Calculations on Se-substituted tetragonal Hf₀.₅Zr₀.₅O₂ (P42/nmc) with Se on 6.25% of the anion sites (cell and ions relaxed to zero stress, single Hf₁₆Zr₁₆O₆₀Se₄ SQS cell) with r²SCAN+rVV10 (remark: the tetragonal cell is distorted, and is tetragonal only on average) yield a mean atomic charge of Hf from Bader analysis of 2.68 e, a mean atomic charge of Zr from Bader analysis of 2.64 e, a mean atomic charge of O from Bader analysis of -1.35 e and a mean atomic charge of Se from Bader analysis of -1.03 e.
Calculations on non-polar orthorhombic (Pbcn) HfO2 with S on 6.25% of the anion sites (stress-free, Hf32O60S4 cell) with r²SCAN+rVV10 yield a mean atomic charge of Hf from Bader analysis of 2.71 e, a mean atomic charge of O from Bader analysis of -1.36 e and a mean atomic charge of S from Bader analysis of -1.19 e.